First-principles data

compound, case, theory, remark, co-adsorption energy of both molecules before reaction (negative if bound) [eV], reaction energy from the separated reactants to the separated products [eV], "energy of the separated products relative to the separated reactants, at the most favourable site found [eV]", "reaction energy from the separated reactants to the adsorbed products, before desorption [eV]", energy required to desorb both product molecules into the gas phase [eV]
amorphous SiO2 with 4.1 OH per nm², "etch step (*O)SiF3 + HF(g) + HF(g) → *OH + HF(g) + SiF4(g) (HF breaking the last Si-O back bond, with a second HF as the proton's relay; once the site has reacted with 2 HF), at a site where one Si atom starts bonded to F at 1.57, F at 1.57, F at 1.57, O at 1.59 Å, 1.45 nm² cell", RPBE//r²SCAN+rVV10, "not checked against measurements; one patch of a glass that a learned potential made; one site of one small amorphous model; the surface is metastable, as it has a lower form", -0.78, -0.37, -0.26, -0.11, -0.27